First-principles data

Q: What does r2SCAN+rVV10 shifted to the HSE06 gap give for ordered Mg₀.₅Zn₀.₅Se [#31]?
A: The refractive index along the a axis at 589 nm is 2.38, the b-axis refractive index at 589 nm is 2.36 and the c-axis refractive index at 589 nm is 2.39.

Task: estimate the r2SCAN shifted to the HSE06 gap result for K₂EuBe₂F₈ [#166].
Answer: n(E ⊥ c) at 589 nm 1.44 and c-axis refractive index at 589 nm 1.45

Q: What does r2SCAN+rVV10 shifted to the HSE06 gap give for BaAuScSe₃ [#63]?
A: The refractive index along the a axis at 589 nm is 3.16, the b-axis refractive index at 589 nm is 3.08 and the c-axis refractive index at 589 nm is 3.36.

Q: What does r2SCAN+U shifted to the HSE06 gap give for Cs₂U₃TaO₁₂ [#12]?
A: The b-axis refractive index at 589 nm is 2.04, the RI (589 nm, ⊥ bc plane) is 2.04 and the c-axis refractive index at 589 nm is 2.05.

Q: What does r2SCAN shifted to the HSE06 gap give for Tl₂PbRuF₈ [#10]?
A: The refractive index n at 36° from [100] (λ = 589 nm) is 1.78, the b-axis refractive index at 589 nm is 1.86 and the n at 589 nm along the indicatrix axis 41° from the crystallographic c axis is 1.91.

Q: What does r2SCAN+rVV10 shifted to the HSE06 gap give for CsRbAu₂Se₂ [#38]?
A: The refractive index along the a axis at 589 nm is 2.52, the b-axis refractive index at 589 nm is 2.06 and the c-axis refractive index at 589 nm is 2.41.

Q: What does r2SCAN+rVV10 shifted to the HSE06 gap give for TiICl₃ [#11]?
A: The refractive index n at 32° from [100] (λ = 589 nm) is 1.95, the b-axis refractive index at 589 nm is 1.98 and the n at 589 nm along the indicatrix axis 32° from the crystallographic c axis is 2.29.

Q: What does r2SCAN+rVV10 shifted to the HSE06 gap give for C₁₀H₂₀O₄ [#2]?
A: The n (λ = 589 nm, E at 57° to b) is 1.57, the refractive index n at 41° from [100] (λ = 589 nm) is 1.58 and the n at 589 nm along the indicatrix axis 44° from the crystallographic c axis is 1.59.